crystal  space group  system  theory  anisotropic Eliashberg Tc with the r2SCAN functional (incl. SOC correction, if any) [K]
Sc3C4  Cmcm  spin-orbit: if heavy  anisotropic Eliashberg theory in r2SCAN  0.0